Calculated properties

Compound  Space group  System  Theory  Remark  Result
cluster of 5 bismuth atoms on hydroxylated monoclinic HfO2(-111) with terminal and bridging OH densities of 2.3 and 2.3 per nm²  -  most favorable adsorption geometry found, cluster unreacted with the surface  r2SCAN+rVV10  this method missed its lab check  island binding energy per atom with respect to well-separated adatoms (> 0 if bound) 1.41 eV; dissociation energy for loss of one atom as an isolated adatom 0.94 eV; cluster binding energy per atom with respect to atoms in vacuum (> 0 if bound) 2.09 eV; energy required to break up into separate 3- and 2-atom clusters on the surface 1.42 eV
CH3OH* → CH2OH* + H* on Ir(111) precovered with 9.7 O/nm²  -  lateral cell area: 1.03 nm²  RPBE//rev-vdW-DF2  the layer rearranges into a higher form than its reference, and a lower one may exist; the barrier may be too high, as the path starts above the reactants' lowest state; the search may have missed a lower arrangement of the layer; the reactant is unbound in this method, so this means little  intrinsic activation energy of the surface step, from the adsorbed reactant 1.35 eV
exchange reaction Ti(C2H5)F3(g) + Zn(C2H5)2(g) → Ti(C2H5)2F2(g) + Zn(C2H5)F(g)  -  -  ωB97X-D3(BJ)  -  Ti-C bond length in the first product (bond formed by the reaction) 2.05 Å; Mayer bond order of the new Ti-C bond in the first product 1.07; net atomic charge of Ti in the first product by Hirshfeld partitioning 0.63 e; new Zn–F bond length in the second product 1.76 Å; Zn-F Mayer BO (bond formed, product 2) 0.79; Zn Hirshfeld charge (product 2) 0.56 e
fluorinated bixbyite In2O3(111), with 3.4 F per nm²  -  ligand transfer F* + AlCl(CH3)2 → CH3* + AlFCl(CH3), which hands CH3 to a top In atom (originally bonded to 3 O and 3 F; already with 2 CH3 in place of as many F; already 2.7 Å from its original site), 1.78 nm² cell  rev-vdW-DF2//r2SCAN+rVV10  r2SCAN+rVV10 missed its lab check on barriers; other bonds change too; the barrier may be largely the molecule's release from another site; the reagent may bind far more strongly at the surface's O  effective barrier including desorption, defined as the largest rise from any state to a later state 2.00 eV
F-43m BAs containing 5.7×10²⁰ cm⁻³ of S_As defects (1.56% of As sites)  -  non-SOC calculation, ordered array of neutral impurities, host at its undoped r2SCAN lattice constants  r2SCAN meta-GGA  not checked against measurements  EF − E_CBM 0.181 eV
the aqueous cleavage of the Si-Si bond of SiF3-SiH2SiH3 (a cluster model of silicon) by OH⁻  -  3 further explicit waters, etchant at 1 mol/L, associative path  LC-ωPBE-D3(BJ)/SMD//B3LYP-D4  this method missed its lab check  Gibbs free energy of activation ΔG‡ at 25 °C for the greatest climb from the reactants or any previously reached minimum 81.5 kJ mol⁻¹; base-10 logarithm of the per-bond Eyring rate in s⁻¹ at 25 °C and an etchant concentration of 1 mol L⁻¹ -1.5
a 4-atom Sb cluster on bare Ge(100), with buckled dimers (p(2×2))  -  lowest form found, unreacted with the surface  DFT (PBEsol)  the same calculation in r2SCAN+rVV10 missed its lab check; may include a change of the surface itself; the intact adatom is only metastable  island binding energy per atom with respect to well-separated adatoms (> 0 if bound) 0.58 eV; dissociation energy for loss of one atom as an isolated adatom 1.12 eV
gallium zinc oxide (amorphous, 1 Ga per 5 Zn)  -  O atom (neighbours Ga at 1.82 Å (which has 4 O), Zn at 1.93 Å (4 O), Zn at 1.96 Å (3 O); 2.5 Å from the defect) at an O vacancy (charge 0; the missing O was bonded to 1 Ga and 3 Zn; nearest metals Zn at 1.5 Å, Zn at 1.6 Å, Zn at 1.6 Å, Ga at 2.6 Å and Zn at 3.2 Å)  LAK ΔSCF on r2SCAN geometries  not checked against measurements; a learned potential made the glass  ΔBE(O 1s) relative to the O mean in the defect-free film -0.73 eV
P6_3mc ZnO with a substitutional Y_Zn concentration of 5.9×10²⁰ cm⁻³ (1.39% of Zn sites)  -  non-SOC calculation, ordered array of neutral impurities, host at its undoped r2SCAN lattice constants  LAK on r2SCAN geometries  not checked against measurements  EF − E_CBM 0.823 eV
the aqueous cleavage of the Sc-N bond of Sc(OH)F(H2O)-NHSc(OH)2(H2O) (a cluster model of ScN) by H3PO4  -  3 further explicit waters, etchant at 1 mol/L, a path on which the metal first binds the new group  B3LYP-D4/C-PCM  this method missed its lab check; the metal has fewer neighbors than in many solids, so may react far more easily than its film; the metal may hold too few waters; ωB97M-V's barriers on metals are below measured ones; forms with a further bridge, which can be much lower, were left out  free energy difference at 25 °C between the two points that fix the ωB97M-V barrier (upper minus lower) 54.8 kJ mol⁻¹
LaAlO3 (amorphous)  -  reaction La-O + H2 → La-H + H-O of one molecule with one La-O bond, attack at La in 8-fold O coordination, breaking a typical 2.5 Å bond to O, which has 1 Al and 3 La nearest neighbors and bond angles of 92°, 98° and 104° with that bond  PBE0-D3(BJ) on r2SCAN+rVV10 geometries  the same calculation in r2SCAN+rVV10 missed its lab check on reaction energies; a learned potential made the glass; other bonds change too; the search is unsure in glasses with a metal; includes a lasting rearrangement of the glass  energy change on reaction, starting from the free gas and the gas-free glass (negative when favoured) 1.55 eV
the third transition state in the aqueous cleavage of the Si-Sb bond of SiF3-SbH2 (a cluster model of antimony-doped silicon) by HF  -  3 further explicit waters, etchant at 1 mol/L, associative path; at this point: Si-Sb breaks and 2 H transfers  ωB97M-V/SMD//B3LYP-D4  -  bond order (Wiberg) of the Si–Sb linkage to the departing fragment 0.65; IAO partial charge of the central Si 1.80 e; IAO charge q(Sb) of the leaving atom 0.23 e
a-HfO2/a-InGaZn4O7 stack  -  O atom (bonded to 1 H at 0.96 Å, 2 Zn at 2.10 to 2.14 Å and 1 In at 2.28 Å; bonded to the added H; 2.5 Å into the amorphous InGaZn4O7 from the interface) at an O vacancy with added 2 H (charge +4; 1.0 Å into the amorphous InGaZn4O7 from the interface) in a stack  HSE06 ΔSCF  atoms' shifts narrowly missed their lab check; one small model of the interface; includes a wider rearrangement of the stack; the passivant doesn't stay bonded at the defect  O 1s binding energy shift with respect to the same atom without the defect 2.81 eV
amorphous Ga2O3  -  O atom (bonded to 3 Ga; 3.43 Å from the defect) at an O vacancy (charge +2; the missing O was bonded to 3 Ga; nearest metals Ga at 1.7 Å, Ga at 2.0 Å, Ga at 2.8 Å, Ga at 3.3 Å and Ga at 3.3 Å)  HSE06 on r2SCAN geometries  such values missed their lab check; a learned potential made the glass; includes a lasting rearrangement of the glass  nuclear quadrupole coupling constant C_Q of ¹⁷O 5.67 MHz
the reaction HCHO* → CH2* + O* on Ru(0001) precovered with 2.9 tmm per nm²  -  1.02 nm² cell, tmm: trimethylenemethane  harmonic transition-state theory on r2SCAN+rVV10//rev-vdW-DF2  the same calculation in rev-vdW-DF2 missed its lab check on clean surfaces' barriers  log₁₀ of the forward rate constant kf (s⁻¹) at 200 °C 0.6; log₁₀ of the forward rate constant kf (s⁻¹) at 300 °C 2.8; log₁₀ of the forward rate constant kf (s⁻¹) at 400 °C 4.4; log10 kb (s⁻¹ per site, unit coverages) at 300 °C -5.9
reaction MoO2(acac)2* → MoO2(acac)* + acac* on Mo(321) precovered with 5.4 CH3 per nm²  -  1.67 nm² cell, acac: acetylacetonate  rev-vdW-DF2  the barrier may be far too high, as the path may not begin at the reactant's lowest pose; the layer rearranges into a higher form than its reference, and a lower one may exist; the search may have missed a lower arrangement of the layer; DFT didn't follow the whole path  r(Mo···O) of the scissile bond in the transition structure 2.13 Å; magnitude of the imaginary vibrational wavenumber at the saddle point, slab kept rigid 88 cm⁻¹; Bader charge on the adsorbate in the transition state (net) -2.33 e; ZPE correction to the forward barrier 0.05 eV
Hf(NMe2)4 adsorbed on bare tetragonal SrTiO3(001), TiO2-ended  -  coverage 0.83 per nm², reacted: split into HfC6H18N3 (on O and Ti) and C2H6N (on Ti), 1 Hf-N bond opened  rev-vdW-DF2//r2SCAN+rVV10  not checked against measurements; the real surface's reconstruction is left out; other products may be lower  ΔE_ads, reactive, from the gas phase (exothermic < 0) -4.73 eV
amorphous In-Zn oxide (In:Zn = 1:1)  -  O atom (bonded to 2 In and 2 Zn; 3.84 Å from the defect) (the lower in shift of 2 such) at an O vacancy holding two H (charge +2; as one H on metal and a hydroxyl; the missing O was bonded to 3 In; nearest metals In at 1.9 Å, In at 2.3 Å, In at 2.7 Å, Zn at 3.3 Å and Zn at 3.4 Å)  r2SCAN meta-GGA  not checked against measurements; a learned potential made the glass; includes a lasting rearrangement of the glass; without the cell's charged background, about 0.2 eV higher per unit of positive charge; with the core hole its sign may differ  initial-state ΔBE(O 1s) vs. the O mean in the defect-free film 0.00 eV; initial-state ΔBE(O 1s) vs. the same atom without the defect 0.55 eV
amorphous In-Ga-Zn oxide (In:Ga:Zn = 4:2:3)  -  H atom (neighbours Zn at 1.57 Å (which has 3 O), In at 2.08 Å (5 O); nearest O at 2.38 and 2.53 Å) at an O vacancy holding one H (charge -1; as H on metal; the missing O was bonded to 3 In and 1 Zn; nearest metals In at 2.0 Å, In at 2.0 Å, Zn at 2.3 Å, In at 2.7 Å and Zn at 3.2 Å)  HSE06 on r2SCAN geometries  such values missed their lab check, which had only other elements; a learned potential made the glass; it may ionize in a larger cell; metals trap two of the electrons, and in HSE06 such forms are almost never as stable as charge +1  C_Q (e²qQ/h) of ²H 0.067 MHz; EFG tensor asymmetry 0.21
SiO2 (amorphous, surface OH: 4.1 nm⁻²)  -  band of the symmetric C-H stretch of CH2 bonded to C and O (mixed with the symmetric C-H stretch of CH3 bonded to C; one mode per cell) at the reacting site after the step O-H* + SiMe3(OEt) → O-SiMe2(OEt)* + CH4, A_cell = 1.5 nm²  DFT (PBEsol)  not checked against measurements; one small patch, and a learned potential made the glass; the product may have lower forms; rough, from few k-points  per-cell infrared absorption intensity summed over x and y in the surface plane 12 km/mol
isolated Cl atom on free-standing graphene containing a 21.8° tilt GB composed of five- and seven-membered rings  -  transition-state structure for through-plane transport  r2SCAN+rVV10  bonds of the sheet break open  total magnetization 0.00 μ_B
O_i in a-Ga-Zn-O (Ga:Zn = 2:1)  -  at a site where it rests at charge 0 as a peroxide ion, with O bonded to Ga at 1.95 Å, Zn at 2.03 Å, Ga at 2.03 Å, and O bonded to Ga at 1.99 Å, Zn at 2.22 Å, Fermi level at the conduction band minimum, against ½O2  HSE06 (relaxed in HSE06)  a learned potential made the glass; not checked against measurements, and a related check on crystals missed; one site in one model  defect formation energy E^f[X^q] for q = 0 1.47 eV
magnesium cadmium telluride (Mg3CdTe4)  P-43m  interstitial Al, ordered phase of the alloy, optimal growth conditions for incorporation, Al chemical potential 0 eV relative to its elemental reference  r2SCAN+rVV10 with HSE06 band edges  a lower state may be missing; an unsure finite-size correction; not checked against measurements  formation energy at the VBM for charge state +3 -1.64 eV
an O vacancy with added N near the interface of amorphous HfO2 on amorphous In3GaZn2O8  -  0.0 Å into the amorphous HfO2 from interface 2  HSE06 hybrid DFT  one site in one model  net spin polarization N↑ − N↓ in charge state +5 0.00 μ_B; closest-neighbor bond length of the N atom, to O, charge state +5 1.227 Å; IAO charge of the N atom, charge state +5 0.32 e
β-Si3N4  -  Os incorporated on the Si sublattice, charge +2, spin 1, about Cs symmetry, nucleus: N with 2 Si at 1.76 to 1.79 Å and 1 Os at 1.86 Å, 1.86 Å from the atom with the most spin, mean of 2 alike  HSE06 hybrid DFT  the ground state is unsure  ¹⁴N HFC principal value Aii (lowest in magnitude) -1.55 MHz; nitrogen-14 hyperfine interaction tensor eigenvalue with the middle absolute value -3.81 MHz; largest-magnitude principal component of the nitrogen-14 hyperfine interaction 11.9 MHz; core contribution to A_iso(¹⁴N) -5.39 MHz
ZrC  Fm-3m  Zn migration by the vacancy mechanism, on Zr's site, paired with a vacancy of Zr  PBEsol on r2SCAN geometries  not checked against measurements  solute–vacancy binding enthalpy at 0 K (positive when the pair is bound) 3.67 eV
orthorhombic (oIII, Pca2_1) HfO2 with 1.56% of its oxygen sites left vacant without charge compensation  -  sharing the in-plane lattice of the polar phase's (001) film at 0% biaxial strain, in the orientation where its own energy is lowest, Hf32O63 computational cell  HSE06 on r2SCAN+rVV10 geometries  not checked against measurements  highest occupied energy level vs. that of the ferroelectric Pca2_1 film, aligned on the anions 0.00 eV; conduction-band-minimum shift from the polar Pca21 film's value, anion-aligned 0.00 eV
alpha-Al2O3  -  Ca-Ga pair (Ca_Al–Ga_Al), q = 0, S = 1/2, approximately C1 symmetry  DD-PBE0 on HSE06 geometries  -  total aluminum spin population -0.01 electrons; total calcium spin population 0.01 electrons; total gallium spin population -0.01 electrons; total oxygen spin population 1.01 electrons
fivefold site of FeF3(01-12)  -  reaction Fe* + 3 F* + HBr(g) → Fe vacancy + FeF2Br(g) + HF(g) at a top Fe atom (originally bonded to 5 F), A = 1.33 nm² per surface cell  ωB97M-V//r2SCAN+rVV10  r2SCAN+rVV10 missed its lab check on which materials etch  energy change of the overall reaction per etched atom 4.54 eV
ZrSiO4  I41/amd  N on O's site next to Y on Zr's site, in its lowest form at each charge  r2SCAN meta-GGA  the supercell may bias an open shell's anisotropy; not checked against measurements  minimum principal component of the elastic dipole tensor for q = 0 (positive = expansive) 11.9 eV; middle principal value of the elastic dipole tensor Pij at q = 0 (positive = expands the crystal) 15.3 eV; elastic dipole tensor, max. principal value (q = 0, > 0 for expansion) 17.9 eV
wurtzite AlN  P6_3mc  Ti-Zr pair (Ti_Al–Zr_Al), charge +1, spin 1/2, about Cs symmetry, nucleus: Ti with 4 N at 1.94 to 2.07 Å, part of the defect and with the most spin  r2SCAN on HSE06 geometries  transition-metal guests' couplings missed their lab check; the orbital term is left out, and may be large; in a test radical the isotropic part was over 25% off the all-electron value  ⁴⁷Ti anisotropic hyperfine coupling b (A∥ = a + 2b) 12.5 MHz
Mg:Hf0.5Zr0.5O2, tetragonal P42/nmc, 3.12% cation-site substitution with 1.56% compensating and 1.56% additional uncompensated O-site vacancies  -  no applied stress, one SQS realization with cell contents Zr16Hf15MgO62  r2SCAN+rVV10  the cell is held, and may deform if free; the atoms moved further after the cell was relaxed, which leaves some stress  effective polar-mode frequency 138 cm⁻¹